Simulation summary

Calculations on the etch step *Ga + *AsH + HF(g) + HF(g) → *Ga-F + *AsH-H + HF(g) (HF splitting its H-F bond over Ga and AsH, with a second HF as the proton's relay) on GaAs(110), with one OH on each top Ga and one H on each top As (1.35 nm² supercell) with rev-vdW-DF2//r2SCAN+rVV10 (remark: not checked against measurements; the surface is metastable, as it has a lower form) yield an activation energy from the adsorbed state of 2.33 eV, an energy of the TS referenced to the separated reactants of 0.60 eV and an activation energy of the reverse reaction, measured from an intermediate of 0.85 eV.
Calculations on the reaction BH2* → BH* + H* (decomposition of an adsorbed fragment; the group's H moves to a surface C atom that is two bonds from its site) at two neighbouring atoms of a step's edge (C-BH2 and bare C) on otherwise H-covered 4H-SiC(0001) with bilayer steps (2.62 nm² cell) with r2SCAN+rVV10 (remark: this method missed its lab check on barriers) yield a ΔE‡ of 0.89 eV.
Calculations on the reaction I* + H* → HI(g) (recombinative desorption) at two top atoms that surface each other across a trough (Si-I and Ge-H) on otherwise hydrogen-terminated Si(110) surface (1.25 nm² supercell) with r2SCAN+rVV10 (remark: this method missed its lab check on barriers; no saddle was found) yield a ΔE‡ of 2.89 eV.
With HSE06-D3(BJ)//r2SCAN+rVV10, we obtain for the etch step (*Ge)(*GeH)GeF2 + HCl(g) → (*Ge)GeClF2 + *GeH2 (HCl breaking the Ge-Ge chain bond; once the site has reacted with 1 HF) on Ge(110):H (1 H per top Ge) (cell area 1.36 nm²) (remark: r2SCAN+rVV10 missed its lab check on barriers) an activation energy from the adsorbed state of 1.71 eV, a ΔE‡ measured from the separated reactants of 1.41 eV and an E_a,rev of 1.02 eV.
Calculations on the reaction BuNH2 → C4H10N* + H* (by C-H scission; BuNH2 = butylamine) on clean ruthenium (0001) surface (surface cell area 1.01 nm²) with RPBE//r2SCAN+rVV10 (remark: r2SCAN+rVV10 missed its lab check on barriers) yield an activation barrier from the adsorbed state of 0.83 eV and a transition-state energy referenced to the reactants at infinite separation of 0.57 eV.
With optB88-vdW//r2SCAN+rVV10, we obtain for the reaction Ru(chd)(CO)3 → Ru(chd)(CO)2* + CO (Ru(chd)(CO)3 = tricarbonyl(1,3-cyclohexadiene)ruthenium) on amorphous SiO2 with 4.1 OH per nm² (1.45 nm² cell) (remark: r2SCAN+rVV10 missed its lab check on barriers; a lower path may exist; one patch of a glass that a learned potential made; the slab has a lower form) an activation barrier from the adsorbed state of 1.75 eV and a transition-state energy referenced to the reactants at infinite separation of 0.58 eV.
Calculations on the reaction N-H* + SiH4 → N-SiH3* + H2 on a-Si3N4 slab terminated by NH2 (4.3 nm⁻²) and NH (4.3 nm⁻²) (surface cell area 1.16 nm²) with rev-vdW-DF2//r2SCAN+rVV10 (remark: r2SCAN+rVV10 missed its lab check on barriers; its edge-sharing tetrahedra may be unusually reactive; one patch of a glass that a learned potential made; the saddle may be that of another motion; the slab has a lower form) yield an activation barrier from the adsorbed state of 1.44 eV and a transition-state energy referenced to the reactants at infinite separation of 1.10 eV.
With optB88-vdW//r2SCAN+rVV10, we obtain for the reaction C3H9OSi* + H2O → C3H10OSi + OH* at a full inhibitor layer of chlorotrimethylsilane (bound by SiMe3Cl + H* → SiC3H9* + HCl; 2.5 per nm²) on amorphous HfO2 with 6.7 OH per nm² (1.19 nm² cell) (remark: r2SCAN+rVV10 missed its lab check on layers' densities and losses; one patch of a glass that a learned potential made) an activation barrier from the adsorbed state of 1.07 eV, a transition-state energy referenced to the reactants at infinite separation of 0.12 eV, a ΔE, separated reactants → adsorbed products of -0.14 eV, a reaction energy to the fully separated products, referenced to the separated reactants of 0.59 eV and an energy cost of desorbing the volatile by-product of 0.74 eV.
With RPBE//r2SCAN+rVV10, we obtain for the reaction O-GaMe2* + H2O → O-GaMe(OH)* + CH4 (co-reactant's ligand exchange; following O-H* + GaMe3 → O-GaMe2* + CH4; the grafted Ga is bonded to one O and one OH of the surface) on hydroxylated bixbyite In2O3(111), with 3.4 bridging OH per nm² (1.78 nm² cell) (remark: r2SCAN+rVV10 missed its lab check on barriers; the barrier may be largely the molecule's release from another site) an activation energy from the adsorbed state of 0.98 eV, an apparent barrier referenced to separated reactants of 0.54 eV, an activation energy of the reverse reaction starting from an intermediate of 0.71 eV and an overall energy barrier including desorption (largest rise from any state to a later one) of 1.34 eV.
Calculations on the reaction aniline → NHPh* + H* (by N-H scission) on Cu2O(100) with 5.6 bridging OH per nm² (a model of copper's native oxide) (1.43 nm² cell) with optB88-vdW//r2SCAN+rVV10 (remark: r2SCAN+rVV10 missed its lab check on barriers) yield an activation barrier from the adsorbed state of 0.73 eV and a transition-state energy referenced to the reactants at infinite separation of -0.17 eV.
Calculations on the reaction Te (adatom) + Si (top layer) → Te (top layer) + Si (adatom) (an adatom's exchange into the top layer) on adsorbate-free Si(001)-(2×1) strained biaxially by +3.0% in the surface plane (2.51 nm² supercell) with r2SCAN+rVV10 (remark: not checked against measurements; a bare dimer is flat rather than buckled in some state; its electronic state is in doubt; on this stretched face a flat dimer may be lower) yield a barrier height with respect to the start of the path of 1.90 eV, an E_a,rev of 1.32 eV and an overall energy barrier (largest rise from any state to a later one) of 1.90 eV.
With r2SCAN+rVV10, we obtain for the reaction Mo(CO)5* + H2 → Mo(CO)5(H2) (which leaves the surface) on amorphous MoO3 with 4.1 OH per nm² (a model of molybdenum's native oxide), carrying the product of Mo(CO)6 → Mo(CO)5* + CO (1.46 nm² cell) (remark: not checked against measurements; from a constrained structure, not a true saddle; one patch of a glass that a learned potential made; the precursor's own reaction is doubtful) an activation barrier from the adsorbed state of 0.60 eV and a transition-state energy referenced to the reactants at infinite separation of 0.48 eV.
Calculations on the reaction O-H* + Hf(NO3)4 → O-Hf(NO3)3* + HNO3 on hydroxylated monoclinic ZrO2(-111) with 4.5 bridging OH nm⁻² (surface cell area 1.33 nm²) with ωB97M-V//r2SCAN+rVV10 (remark: r2SCAN+rVV10 missed its lab check on barriers; a higher saddle may lie on the way; a lower path may exist; includes a rearrangement of the surface; the adsorbed molecule has a nearly broken bond; the saddle may be that of another motion) yield an activation barrier from the adsorbed state of 1.76 eV.
Calculations on the reaction Mo(cht)(CO)3 → C10H7MoO3* + H* (by C-H scission, on the surface's metal atoms; Mo(cht)(CO)3 = tricarbonyl(cycloheptatriene)molybdenum) at a full inhibitor layer of butanal (bound by butanal → C4H7O* + ½ H2; 5.6 per nm²) on bare TiN(100) (1.78 nm² cell) with r2SCAN+rVV10 (remark: not checked against measurements; a higher saddle may lie on the way; its electronic state is in doubt) yield an activation barrier from the adsorbed state of 4.06 eV.
With r2SCAN+rVV10, we obtain for the etch step (*Si)SiF3 → *SiF + SiF2(g) (SiF2 leaving; once the site has reacted with 2 F2) on Si(110):F (1 F per top Si) (cell area 1.25 nm²) (remark: this method missed its lab check on barriers) an E_act of 1.57 eV.
Calculations on the ligand transfer F* + SiCl4 → Cl* + SiFCl3, which hands Cl to a top La atom (originally bonded to 9 F; already with 1 Cl in place of as many F) on LaF3(0001) slab (1.33 nm² supercell) with HSE06-D3(BJ)//r2SCAN+rVV10 (remark: r2SCAN+rVV10 missed its lab check on barriers; other bonds change too; the barrier may be largely the molecule's release from another site) yield an activation energy from the adsorbed state of 0.41 eV, an energy of the TS referenced to the separated reactants of -0.35 eV, an E_a,rev (from the adsorbed products) of 1.03 eV and an overall barrier including desorption (largest rise from any state to a later one) of 0.73 eV.
With RPBE//r2SCAN+rVV10, we obtain for the etch step *Cu + *Br → CuBr(g) (the Cu is an adatom, and takes Br from the terrace) on Cu(111) with 1.1 Br/nm² on the terrace (0.88 nm² supercell) (remark: not checked against measurements) a kinetic barrier of 0.09 eV, an E_a,rev (from the adsorbed products) of 0.08 eV and an overall barrier including desorption (largest rise from any state to a later one) of 1.50 eV.
Calculations on the reaction Si-H + HF → Si-F + H2 of one molecule with one Si-H bond in a-SiCN:H (21 at.% H, Si46N32C26H28) (at the bond site of the lowest-energy saddle point identified) with r2SCAN on r2SCAN+rVV10 geometries (remark: barely checked against measurements; the glass is a bond-switching model; this glass's gap and easiest reactions may be those of defects; probably about 0.2 eV too low, to judge by coupled cluster on molecules; a higher saddle may lie on the way) yield an E_a (from the molecule's lowest state next to the bond) of 0.73 eV.
With RPBE//r2SCAN+rVV10, we obtain for the reaction HfCl4 → HfCl3* + Cl* (dissociative adsorption) on monolayer h-BN (cell area 1.35 nm²) (remark: r2SCAN+rVV10 missed its lab check on barriers; the saddle may be that of another motion) an activation energy from the adsorbed state of 3.26 eV, an E(TS) − E(separated reactants) of 3.52 eV, an E_a,rev of 0.19 eV and an overall energy barrier (largest rise from any state to a subsequent one) of 3.52 eV.
With rev-vdW-DF2//r2SCAN+rVV10, we obtain for the reaction [CH3S]* + MoCl5 → Cl* + [CH3S]MoCl4 at a full inhibitor layer of methanethiol (bound by MeSH → CH3S* + ½ H2; 7.8 per nm²) on clean molybdenum (110) surface (surface cell area 1.54 nm²) (remark: not checked against measurements; from a constrained structure, not a true saddle; the adsorbed precursor is ionized, so this holds only at about one per cell) an activation barrier from the adsorbed state of 1.92 eV.
With r2SCAN+rVV10, we obtain for the reaction Si-Si + NH3 → Si-NH2 + H-Si of one molecule with one Si-Si bond in hydrogenated a-Si containing 10 atomic percent hydrogen (represented by H12Si108) (one site selected for a low TS, d(Si–Si) = 2.49 Å, neighbors: 4 Si (attacked atom), 4 Si (leaving atom), angles to the bond at the leaving atom = 82°, 111°, 132°) (remark: barely checked against measurements; a learned potential made the glass; probably about 0.2 eV too low, to judge by coupled cluster on molecules; the highest of 2 saddles) an E_a (from the molecule's lowest state next to the bond) of 0.52 eV.
With rev-vdW-DF2//r2SCAN+rVV10, we obtain for the reaction Mo(NMe2)4 → Mo(NMe2)3* + NMe2* (Mo(NMe2)4 = tetrakis(dimethylamido)molybdenum) on clean tungsten (110) surface (surface cell area 1.13 nm²) (remark: r2SCAN+rVV10 missed its lab check on barriers; a higher saddle may lie on the way; a lower, reacted state exists; other bonds change too; the adsorbed molecule has a nearly broken bond) an activation barrier from the adsorbed state of 0.05 eV.
With rev-vdW-DF2 on r2SCAN+rVV10 geometries, we obtain for the reaction P-O + H2O → P-OH + H-O of one molecule with one P-O bond in borophosphosilicate glass with three B and two P to 14 Si (modelled as Si28B6P4O75) (at one 1.56 Å bond picked as typical, with the attacked P bonded to 4 O, and the leaving O to 1 P and 1 Si at an angle of 147° to the bond) (remark: barely checked against measurements; the glass is a bond-switching model; other bonds change too; probably about 0.2 eV too low, to judge by coupled cluster on molecules; the highest of 2 saddles; the H passes by way of another atom; includes the molecule's move from another atom, where it may react more easily; a higher saddle may lie on the way) an E_a (from the molecule's lowest state next to the bond) of 1.70 eV.
Calculations on the reaction Al (adatom) + Si (top layer) → Al (top layer) + Si (adatom) (an adatom's exchange into the top layer) on clean Si0.75Ge0.25(001)-(2×1) at the in-plane lattice constant of Si (−1.0% strain) (2.36 nm² supercell) with r2SCAN+rVV10 (remark: not checked against measurements; one random arrangement of the alloy) yield a ΔE‡ of 1.37 eV and an E_a,rev of 1.11 eV.